DFT results

formula  case  functional  result
hydroxyl-terminated beta-Ga2O3 (010) surface carrying 5.8 OH/nm² at terminal sites and 5.8 OH/nm² at bridging sites  surface Ga atom (bonded to 5 O, and to O of the adsorbate; 1.8 Å below the adsorbate-free surface's top heavy atom) beside intact adsorbed MeOH, surface coverage 0.73 nm⁻²  r2SCAN on r2SCAN+rVV10 geometries  Ga Bader charge (ground state) 2.01 e; Bader atomic charge q(Ga) in the core-hole final state, hole charge counted 2.42 e
wurtzite GaN  substitutional S on the N site neighboring substitutional F on the N site (S_{N}–F_{N}), charge +1, atom: Ga with 2 N at 1.96 Å, 1 S at 2.38 Å, 1 F at 2.41 Å and 1 Ga at 2.49 Å, 2.4 Å from the defect  r2SCAN meta-GGA  net Bader charge on Ga in the ground state 1.03 e; Bader charge difference Δq of Ga (defective minus pristine crystal) -0.58 e